Computed values

r2SCAN+rVV10 gives C9H14ClN3O3 in P21 a volume of 9 Å³ per atom.